[r2SCAN+rVV10//rev-vdW-DF2] formation of Ti(CH3C(CH2)CH3)Br3* and H* from Ti(CH3CH(CH2)CH3)Br3* on the Al-terminated (110) facet of Al3Ti (remark: the same calculation in rev-vdW-DF2 missed its lab check; may include the slab's own magnetism; further bonds break past the saddle): activation barrier relative to the adsorbed reactant = 0.67 eV
[rev-vdW-DF2] the reaction CH2NH2* → CHNH2* + H* on Mo/N-terminated β-Mo2N(001) (remark: this method missed its lab check; the program warned about an electronic state): activation barrier relative to the adsorbed reactant = 0.71 eV
[RPBE//rev-vdW-DF2] reaction HCl* → Cl* + H* on Si-terminated ZrSi2(021) (axes c < a < b) (remark: the saddle is mainly another motion than the bond's breaking; the reactant is unbound in this method, so this means little; the top lies below the separated reactants or products): activation barrier relative to the adsorbed reactant = -0.03 eV
[optB88-vdW//rev-vdW-DF2] the reaction Ni(acac)2* → Ni(acac)* + acac* on Al/Ni-terminated NiAl(110) precovered with 12.2 Al per nm², 1.64 nm² cell, acac: acetylacetonate (remark: the same calculation in rev-vdW-DF2 missed its lab check on clean surfaces' barriers; an adsorbed state may be short-lived; the barrier may be far too high, as the path may not begin at the reactant's lowest pose; the saddle has no imaginary mode on a rigid slab; the saddle is mainly another motion than the bond's breaking): activation barrier relative to the adsorbed reactant = 0.45 eV
[r2SCAN+rVV10//rev-vdW-DF2] reaction Co(tmeda)Cl* → CoCl* + tmeda* on Co/Si-terminated CoSi(100) precovered with 15.4 Si per nm², 1.56 nm² cell, tmeda: tetramethylethylenediamine (remark: the same calculation in rev-vdW-DF2 missed its lab check on clean surfaces' barriers; the surface itself rearranges; an adsorbed state may be short-lived; the saddle has no imaginary mode on a rigid slab; the layer is metastable; a lower path, on which other bonds change too, may exist; DFT didn't follow the whole path; the saddle is mainly another motion than the bond's breaking; the slab's lower magnetic state isn't used): activation barrier relative to the adsorbed reactant = 1.32 eV
[r2SCAN+rVV10//rev-vdW-DF2] elementary step Ru(cyclo[CCHCHCHCHCH])(ads) → Ru(ads) + cyclo[CCHCHCHCHCH](ads) on the Ru(10-11) surface (remark: the same calculation in rev-vdW-DF2 missed its lab check): activation barrier relative to the adsorbed reactant = 0.56 eV
[rev-vdW-DF2] decomposition of adsorbed CH2CHCHCHCHCHCC to adsorbed CHCHCHCC and adsorbed CH2CHCH on the Cu(111) surface (remark: this method missed its lab check): activation barrier relative to the adsorbed reactant = 1.67 eV
[rev-vdW-DF2] the reaction Al(Me-amd)I* → AlI* + Me-amd* on Al/Sc-terminated Al3Sc(111), Me-amd: N,N'-dimethylacetamidinate (remark: this method missed its lab check; DFT didn't follow the whole path): activation barrier relative to the adsorbed reactant = 0.49 eV
[RPBE//rev-vdW-DF2] HCN(ads) → CH(ads) + N(ads) on Al-terminated Al3Ta(110): activation barrier relative to the adsorbed reactant = 0.65 eV, energy of the activated complex relative to the reactant in the gas phase = 0.07 eV
[r2SCAN+rVV10//rev-vdW-DF2] scission of SiI2* into SiI* and I* on the (011) face of IrSi terminated by Si (axes b < a < c) (remark: the same calculation in rev-vdW-DF2 missed its lab check): activation barrier relative to the adsorbed reactant = 0.28 eV, energy of the activated complex relative to the reactant in the gas phase = -3.57 eV
[RPBE//rev-vdW-DF2] reaction Ta(NH2)* → Ta* + NH2* on N-terminated ε-TaN(10-11): activation barrier relative to the adsorbed reactant = 1.01 eV
[optB88-vdW//rev-vdW-DF2] surface reaction CH3O_ads → HCHO_ads + H_ads on CoAl(110), Al/Co termination (remark: the same calculation in rev-vdW-DF2 missed its lab check): activation barrier relative to the adsorbed reactant = 0.89 eV
[optB88-vdW//rev-vdW-DF2] decomposition of adsorbed Mo(PF3)6 to adsorbed Mo(PF3)5 and adsorbed PF3 on the Mo(110) surface (remark: the same calculation in rev-vdW-DF2 missed its lab check; only an estimate, as no saddle converged; a reactant or product has no intact minimum; further bonds break past the saddle): activation barrier relative to the adsorbed reactant = 0.95 eV, energy of the activated complex relative to the reactant in the gas phase = 0.30 eV
[RPBE//rev-vdW-DF2] CH3NH2* → CH3NH* + H* on the Al-terminated θ-CuAl2(001) surface: activation barrier relative to the adsorbed reactant = 1.00 eV, energy of the activated complex relative to the reactant in the gas phase = 0.36 eV
[optB88-vdW//rev-vdW-DF2] reaction Ti(CH3CH(CH3)O)(NH2)* → Ti(CH3CH(CH3)O)(NH)* + H* on N/Ti-terminated TiN(100) (remark: the same calculation in rev-vdW-DF2 missed its lab check; the barrier may be too low, as DFT didn't follow the whole path): activation barrier relative to the adsorbed reactant = 0.85 eV
[rev-vdW-DF2] cleavage of oxygen from surface-bound HCHO, with CH2 and O both staying adsorbed, on tetragonal MoSi2(112) terminated by silicon (remark: this method missed its lab check; the surface itself rearranges): activation barrier relative to the adsorbed reactant = 0.86 eV, energy of the activated complex relative to the reactant in the gas phase = -0.93 eV
[optB88-vdW//rev-vdW-DF2] the reaction Ir(cyclo[CCHCHCHCH])(C2H4)2* → Ir(C2H4)2* + cyclo[CCHCHCHCH]* on Al/Ir-terminated IrAl(110) (remark: the same calculation in rev-vdW-DF2 missed its lab check): activation barrier relative to the adsorbed reactant = 0.60 eV
[r2SCAN+rVV10//rev-vdW-DF2] splitting of surface-bound SiH4 into adsorbed SiH3 and one hydrogen adatom on the silicon-terminated (111) face of C54-structure TiSi2 precovered with 8.8 extra silicon atoms per square nanometer, lateral cell area: 1.36 nm² (remark: the same calculation in rev-vdW-DF2 missed its lab check on clean surfaces' barriers): activation barrier relative to the adsorbed reactant = 0.91 eV, reverse activation barrier from the separately adsorbed products = 1.65 eV, energy of the activated complex relative to the reactant in the gas phase = 0.70 eV
[optB88-vdW//rev-vdW-DF2] decomposition of adsorbed RhO(CH2CHCHCH2) to adsorbed RhO and adsorbed CH2CHCHCH2 on the Rh(111) surface (remark: the same calculation in rev-vdW-DF2 missed its lab check; close to its periodic image, so may depend on the cell's size): activation barrier relative to the adsorbed reactant = 0.56 eV
[optB88-vdW//rev-vdW-DF2] the reaction CCHCH2CCCHCHC* → CHCHCCCH2CHC* + C* on Ir(111) (remark: the same calculation in rev-vdW-DF2 missed its lab check): activation barrier relative to the adsorbed reactant = 1.75 eV
[rev-vdW-DF2] C2H5* → CH3* + CH2* on the Si-terminated TiSi(210) surface (b < c < a) (remark: this method missed its lab check): activation barrier relative to the adsorbed reactant = 1.43 eV
[r2SCAN+rVV10//rev-vdW-DF2] surface reaction AlBrCl3* → AlCl3* + Br* on the Al-terminated γ-TiAl(110) surface (remark: the same calculation in rev-vdW-DF2 missed its lab check; the slab's lower magnetic state isn't used): activation barrier relative to the adsorbed reactant = 0.92 eV
[r2SCAN+rVV10//rev-vdW-DF2] SiHN(CH3)2(ads) → SiN(CH3)2(ads) + H(ads) on Si-terminated CoSi2(111) (remark: the same calculation in rev-vdW-DF2 missed its lab check): activation barrier relative to the adsorbed reactant = 0.78 eV
[RPBE//rev-vdW-DF2] the reaction CH2NC* → CH2* + CN* on Si-terminated NiSi2(111): activation barrier relative to the adsorbed reactant = 0.94 eV